Task: estimate the r2SCAN result for ordered Sn0.125Ge0.25Si0.625 (space group P3m1) (ε_biax = +1.6% in the (0001) plane, all other strains zero).
Answer: electronic density of states near the Fermi level (within about 0.2 eV) 0.079 states/eV per atom, strain energy 6.631 meV per atom and average in-plane stress (tensile positive) 2.982 GPa

Task: estimate the PBE result for Ti2MoN3 (space group P-3m1).
Answer: electronic density of states near the Fermi level (within about 0.2 eV) 0.523 states/eV per atom

Q: What does PBEsol give for AuIn4 (space group Ccce) (shear strain of +4.5% between the [001] and [010] directions)?
A: The electronic density of states near the Fermi level (within about 0.2 eV) is 0.381 states/eV per atom, the strain energy is 0.810 meV per atom and the tangential stress is 0.229 GPa.

Q: What does PBE give for Ti2WMoC4 (space group C2/m) (+3% (001) biaxial strain)?
A: The electronic density of states near the Fermi level (within about 0.2 eV) is 0.347 states/eV per atom, the strain energy is 35.36 meV per atom and the average in-plane stress (tensile positive) is 17.48 GPa.

Q: What does rev-vdW-DF2 give for a freestanding sheet of NbWTe4?
A: The electronic density of states near the Fermi level (within about 0.2 eV) is 0.666 states/eV per atom.

Q: What does PBEsol give for ordered Hf0.5Zr0.5Nb2 (space group F-43m)?
A: The electronic density of states near the Fermi level (within about 0.2 eV) is 1.740 states/eV per atom.

Q: What does PW91 give for Ru3Co2Al5 (space group P2/m) (+1.5% [100] uniaxial strain)?
A: The electronic density of states near the Fermi level (within about 0.2 eV) is 0.613 states/eV per atom.

Task: estimate the LDA result for Mn6SnBi (space group P-6m2) (-3% (11-20) biaxial strain) (remark: doubtful).
Answer: electronic density of states near the Fermi level (within about 0.2 eV) 0.999 states/eV per atom and spin polarization P close to the Fermi level 0.19 %

Task: estimate the LDA result for Cu2Mn2AsSb (space group P4mm) (+2.4% [001] uniaxial strain) (remark: not the ground state).
Answer: electronic density of states near the Fermi level (within about 0.2 eV) 0.562 states/eV per atom, spin polarization P close to the Fermi level -33.54 % and max. atomic spin moment ms 3.886 μB

Task: estimate the PBE result for ordered Ba0.5Sr0.5Si2 (space group I-4m2) (+1.5% (001) biaxial strain).
Answer: electronic density of states near the Fermi level (within about 0.2 eV) 0.309 states/eV per atom

Q: What does PBE give for Co2Pd (space group P-3m1) (+1.5% [0001] uniaxial strain)?
A: The electronic density of states near the Fermi level (within about 0.2 eV) is 0.898 states/eV per atom, the mean Fermi velocity ⟨vF⟩ is 3.646 10⁵ m/s, the spin polarization P close to the Fermi level is -61.25 %, the max. atomic spin moment ms is 1.805 μB, the strain energy is 2.396 meV per atom and the σ_uniaxial (tensile > 0) is 4.249 GPa.

Task: estimate the PBE result for ordered V3Sn0.5Ge0.5 (space group Pm-3).
Answer: electronic density of states near the Fermi level (within about 0.2 eV) 1.411 states/eV per atom

Task: estimate the WC result for Mn3Al (space group Fm-3m) (remark: not the ground state).
Answer: electronic density of states near the Fermi level (within about 0.2 eV) 1.435 states/eV per atom, mean Fermi velocity ⟨vF⟩ 1.621 10⁵ m/s, spin polarization P close to the Fermi level 26.68 % and max. atomic spin moment ms 0.802 μB

Q: What does LAK give for WSbF (space group P-6m2) (remark: doubtful)?
A: The electronic density of states near the Fermi level (within about 0.2 eV) is 0.691 states/eV per atom.

Q: What does r2SCAN give for dyscrasite (Ag3Sb) (space group Pmm2)?
A: The electronic density of states near the Fermi level (within about 0.2 eV) is 0.288 states/eV per atom and the mean Fermi velocity ⟨vF⟩ is 8.865 10⁵ m/s.

Task: estimate the PBEsol result for SrCaRu2O6 (space group I-42m).
Answer: electronic density of states near the Fermi level (within about 0.2 eV) 0.849 states/eV per atom

Task: estimate the PBE result for Li3Ag (space group Fm-3m).
Answer: electronic density of states near the Fermi level (within about 0.2 eV) 0.395 states/eV per atom, mean Fermi velocity ⟨vF⟩ 7.268 10⁵ m/s, G_VRH 7.88 GPa, modulus of elasticity (Hill average) 21.47 GPa, c11 27.87 GPa and c12 25.15 GPa

Task: estimate the PBE result for Na2AgSn (space group P63/mmc) (+0.75% [0001] uniaxial strain).
Answer: electronic density of states near the Fermi level (within about 0.2 eV) 0.549 states/eV per atom, strain energy 0.041 meV per atom and σ_uniaxial (tensile > 0) 0.192 GPa

Task: estimate the LDA result for Sr2TiRuO6 (space group P4/mmm) (pressure: 4.5 GPa).
Answer: electronic density of states near the Fermi level (within about 0.2 eV) 0.380 states/eV per atom, spin polarization P close to the Fermi level 14.54 % and max. atomic spin moment ms 0.345 μB

Q: What does GFN1-xTB (tight binding) give for ordered TiSe0.5S0.5 (space group Pmm2) (+2.4% (010) biaxial strain)?
A: The electronic density of states near the Fermi level (within about 0.2 eV) is 3.200 states/eV per atom, the mean Fermi velocity ⟨vF⟩ is 0.379 10⁵ m/s and the average in-plane stress (tensile positive) is 3.315 GPa.

Task: estimate the PBEsol result for CaCu5-type SrPt5.
Answer: electronic density of states near the Fermi level (within about 0.2 eV) 0.584 states/eV per atom

Q: What does r2SCAN give for NiSc (space group Pm-3m)?
A: The electronic density of states near the Fermi level (within about 0.2 eV) is 0.620 states/eV per atom and the mean Fermi velocity ⟨vF⟩ is 6.514 10⁵ m/s.

Task: estimate the PBEsol result for Co2NiCu (space group R3m) (+1.6% (10-10) biaxial strain).
Answer: electronic density of states near the Fermi level (within about 0.2 eV) 0.896 states/eV per atom, mean Fermi velocity ⟨vF⟩ 3.216 10⁵ m/s, spin polarization P close to the Fermi level -60.84 %, max. atomic spin moment ms 1.618 μB, strain energy 6.198 meV per atom and average in-plane stress (tensile positive) 5.743 GPa

Task: estimate the PBEsol result for Co2NiCu2 (space group R3m) (-1.5% (0001) biaxial strain).
Answer: electronic density of states near the Fermi level (within about 0.2 eV) 0.743 states/eV per atom, spin polarization P close to the Fermi level -53.03 %, max. atomic spin moment ms 1.591 μB, strain energy 7.214 meV per atom and average in-plane stress (tensile positive) -7.377 GPa